Calculated properties

a single Ga adatom on Cu(111) by r2SCAN+rVV10 -> closest Cu separation at the energetically most favourable adsorption site 2.46 Å, elevation above the unadsorbed surface's outermost atom at the energetically lowest site 1.95 Å, Bader charge at the preferred adsorption site 0.31 e, unsigned Hirshfeld spin moment of the adatom in its ground-state adsorption site 0.00 Bohr magnetons, energy in the hcp hollow less that in the fcc hollow 0.026 eV